First-principles data

Compound & Case & Theory & Remark & Result \\
\hline
a-InGaZnO (In:Ga:Zn = 2:1:3) & 90 O atoms, defect-free, quenched sample 5 & r2SCAN meta-GGA & not checked against measurements; a learned potential made the glass & mean O 1s core-level binding-energy shift in the initial-state approximation for the 3 sites bonded to 3 In, with respect to the mean of all O sites -0.42 eV; mean O 1s core-level binding-energy shift in the initial-state approximation for the 8 sites coordinated by 3 In and 1 Zn, referenced to the mean of all O sites 0.02 eV; mean initial-state ΔEB(O 1s) of the 11 atoms bonded to 1 In, 1 Ga and 1 Zn (vs. mean of all O) -0.03 eV; mean initial-state ΔEB(O 1s) of the 5 atoms bonded to 1 In, 1 Ga and 2 Zn (vs. mean of all O) 0.05 eV; mean O 1s core-level binding-energy shift in the initial-state approximation for the 3 sites coordinated by 1 In and 2 Zn, referenced to the mean of all O sites -0.42 eV; mean O 1s core-level binding-energy shift in the initial-state approximation for the 10 sites coordinated by 1 In and 3 Zn, referenced to the mean of all O sites 0.12 eV \\
amorphous indium-gallium oxide (1:1 In:Ga) & 12 non-hydroxyl O atoms (those within 4 Å of the defect) at interstitial H (charge +1; as a hydroxyl; nearest metals Ga at 2.5 Å, In at 2.6 Å, Ga at 2.6 Å, Ga at 2.7 Å and In at 2.8 Å) & r2SCAN meta-GGA & not checked against measurements; a learned potential made the glass; includes a lasting rearrangement of the glass; without the cell's charged background, about 0.2 eV higher per unit of positive charge & mean initial-state O 1s core-level shift (CLS) in binding energy vs. the same atoms without the defect 0.16 eV \\
amorphous indium-gallium oxide (3:1 In:Ga) & 13 non-hydroxyl O atoms (those within 4 Å of the defect) at interstitial H (charge -1; as a hydroxyl; nearest metals Ga at 2.3 Å, In at 2.7 Å, In at 2.8 Å, In at 2.9 Å and In at 3.1 Å) & r2SCAN meta-GGA & not checked against measurements; a learned potential made the glass; metals trap two of the electrons, and in HSE06 such forms are almost never as stable as charge +1; includes a lasting rearrangement of the glass; without the cell's charged background, about 0.2 eV higher per unit of positive charge & mean initial-state O 1s core-level shift (CLS) in binding energy vs. the same atoms without the defect -0.15 eV \\
a-InGaZnO (In:Ga:Zn = 4:1:1) & 12 O atoms (those within 4 Å of the defect) at interstitial H (charge -1; as H on metal; nearest metals Zn at 1.6 Å, In at 2.4 Å, Ga at 2.9 Å, In at 3.0 Å and In at 3.0 Å) & r2SCAN meta-GGA & not checked against measurements; a learned potential made the glass; usually not the lowest form at this charge; without the cell's charged background, about 0.2 eV higher per unit of positive charge & mean initial-state O 1s core-level shift (CLS) in binding energy vs. the same atoms without the defect -0.14 eV \\